DFT results

Q: What does r²SCAN give for Ti3Ta3Sn2 in R32?
A: The Curie Weiss temperature is 84 K.

Q: What does r²SCAN give for the 197Au Mössbauer effect in AuSbAs2 in R3m?
A: The quadrupole splitting (Au) is -0.38 mm/s, the field gradient Vzz (Au) is -3.56 ×10²¹ V/m² and the field gradient's asymmetry (Au) is 0.00.

Task: estimate the r2SCAN+U result for EuLuCuS3 in Cmcm.
Answer: Curie temperature 6.7 K and spin wave stiffness 2.3 meV Å²

Task: estimate the r2SCAN+rVV10 shifted to the HSE06 gap result for C16H19ClO2S in P-1.
Answer: onset of direct absorption at 10 per μm 4.96 eV

Task: estimate the r²SCAN result for Ni8Pt in I4/mmm.
Answer: field gradient Vzz (Pt) 2.46 ×10²¹ V/m² and field gradient's asymmetry (Pt) 0.00

Task: estimate the r²SCAN result for Ba2Au6AlGe in Immm.
Answer: field gradient's asymmetry (Ge) 0.30

Task: estimate the r2SCAN+U shifted to the HSE06 gap result for MgVO3 in P-1.
Answer: onset of direct absorption at 1 per μm 3.04 eV, computed onset above band gap 0.04 eV, onset of direct absorption at 10 per μm 3.26 eV, direct absorption at 589 nm 0.00 per μm and efficiency of an ideal solar cell 0.5 μm thick by direct absorption 3.9 %

Q: What does r²SCAN give for Li2U3O7(PO4)2 in I41/amd?
A: The hole Frohlich coupling is 11.4.

Q: What does DD-RSH-CAM give for Te on As's site in As2TeSe2 in C2/m (site 4i at 0.12 0 0.43)?
A: The transition level above valence band (+1/-1) is 0.58 eV and the transition level below conduction band (+1/-1) is 0.33 eV.

Task: estimate the r2SCAN + SOC result for LaNi4Rh in Cmmm.
Answer: magnetic anisotropy constant 0.43 MJ/m³, magnetic anisotropy energy 0.047 meV per magnetic atom, magnetic anisotropy field 3.7 T, magnetic hardness parameter 2.52 and bound on the energy product 17 kJ/m³

Task: estimate the r²SCAN result for In8Sn2Bi in C2/m.
Answer: energy above hull 95 meV/atom

Q: What does r2SCAN + SOC give for Cr4Mn in C2/m?
A: The orbital moments (spins along [0.55 0 1], Mn) is 0.006 μB and the orbital moments (spins along b, Mn) is 0.008 μB.

Task: estimate the r2SCAN+rVV10 result for MgHgSe2 in R3m.
Answer: field gradient Vzz (Hg) -0.84 ×10²¹ V/m² and field gradient's asymmetry (Hg) 0.00

Q: What does r2SCAN + SOC give for electrons in the conduction band of Ba3LaScS6 in R-3c?
A: The highest power factor over relaxation time (900 K) is 29 ×10¹⁰ W/(m K² s).

Q: What does r2SCAN+rVV10 give for IOF3 in P212121?
A: The rms displacement along one axis at 298 K (I) is 0.112 Å, the rms displacement along one axis at 298 K (O) is 0.138 Å and the rms displacement along one axis at 298 K (F) is 0.164 Å.

Task: estimate the r2SCAN+U result for Mn3VO8 in Cmc21.
Answer: isochoric heat capacity (50 K) 12 J/(mol K)

Task: estimate the r2SCAN + SOC result for Y3Co4 in Immm.
Answer: magnetic anisotropy constant 0.024 MJ/m³ and magnetic anisotropy energy 0.0051 meV per magnetic atom

Q: What does r2SCAN with HSE06 band edges give for a W atom occupying a Ta lattice site (W_Ta) in KNaSmTaO5 in P4/nmm (Δμ at the growth limit of lowest defect ΔHf)?
A: The formation energy with Fermi level in mid gap is -0.62 eV.

Q: What does r2SCAN + SOC give for electrons in Co2PdNb4Se12 in C2/m (remark: The undoped crystal's own electrons and holes change the coefficient by 10 μV/K or more up to 10²⁰ per cm³ at 300 K, up to 10²⁰ at 600 K and up to 10²⁰ at 900 K, and the second set's often at heavier doping and lower temperature too. Those values hang on the overlap, and on giving electrons and holes the same relaxation time. r2SCAN can close a real gap)?
A: The Seebeck coefficient at 300 K (doping 1e+19 per cm³) is -29 μV/K and the Seebeck coefficient at 300 K (doping 1e+20 per cm³) is -43 μV/K.

Task: estimate the r2SCAN+rVV10 result for MnIrO6 in C2.
Answer: quadrupole coupling size (Ir) 326 MHz and highest NQR line (Ir) 173 MHz

Task: estimate the r2SCAN+U result for ZnMn2GaO6 in P1.
Answer: rms displacement at 298 K (Ga, a) 0.061 Å, rms displacement at 298 K (Ga, b) 0.062 Å, rms displacement at 298 K (Ga, c) 0.063 Å, rms displacement at 298 K (O, a) 0.069 Å, rms displacement at 298 K (O, b) 0.068 Å and rms displacement at 298 K (O, c) 0.071 Å

Task: estimate the r2SCAN + SOC result for Co2Zn in C2/m.
Answer: magnetic anisotropy constant 0.29 MJ/m³, magnetic anisotropy energy 0.031 meV per magnetic atom, magnetic anisotropy field 0.65 T, magnetic hardness parameter 0.54 and bound on the energy product 248 kJ/m³

Task: estimate the r²SCAN result for Sr2IrO4 in I4/mmm.
Answer: field gradient Vzz (Ir) -10.5 ×10²¹ V/m² and field gradient's asymmetry (Ir) 0.00

Task: estimate the r²SCAN result for Sc4Ir2PtZn in R-3m.
Answer: field gradient Vzz (Ir) -0.25 ×10²¹ V/m², field gradient's asymmetry (Ir) 0.00, quadrupole coupling size (Ir) 4.85 MHz, highest NQR line (Ir) 2.43 MHz, field gradient Vzz (Pt) -0.18 ×10²¹ V/m² and field gradient's asymmetry (Pt) 0.00

Q: What does HSE06 give for Ni at an interstitial site (Ni_i) in glassy Y–O (40 at.% Y and 60 at.% O) (remark: this method missed its lab check; a learned potential made the glass; only 2 of 5 sites gave a value)?
A: The standard deviation over sites of the vertical level above valence band (charge +1 to 0) is 0.10 eV.

Task: estimate the r²SCAN result for KAu(IO3)4 in C2.
Answer: rms displacement at 298 K (K, a) 0.144 Å, rms displacement at 298 K (K, b) 0.169 Å, rms displacement at 298 K (K, c) 0.192 Å, rms displacement at 298 K (Au, a) 0.096 Å, rms displacement at 298 K (Au, b) 0.103 Å and rms displacement at 298 K (Au, c) 0.110 Å

Q: What does r²SCAN give for the 193Ir Mössbauer effect in Y4Ir2In5 in P2/m?
A: The quadrupole splitting (Ir) is 5.01 mm/s, the field gradient Vzz (Ir) is 32.3 ×10²¹ V/m² and the field gradient's asymmetry (Ir) is 0.21.

Q: What does r²SCAN give for Sr5Ga2N4 in Cmce?
A: The net magnetic moment is 0.00 μB/atom.

Task: estimate the r²SCAN result for Ba3Sc2O5F2 in I4/mmm.
Answer: electron polaron mass 1.3 m_e

Q: What does r²SCAN give for PdCuAu in I4mm?
A: The field gradient Vzz (Au) is -0.70 ×10²¹ V/m², the field gradient's asymmetry (Au) is 0.00, the quadrupole coupling size (Au) is 9.28 MHz and the highest NQR line (Au) is 4.64 MHz.

Task: estimate the r2SCAN with HSE06 band edges result for the Lu self-interstitial (Lu_i) in Lu6WO12 in R-3 (Δμ at the growth limit of lowest defect ΔHf).
Answer: formation energy with Fermi level in mid gap 1.59 eV

Q: What does r²SCAN give for NaLi3U2S6 in C2/m?
A: The formation energy is -1.66 eV/atom.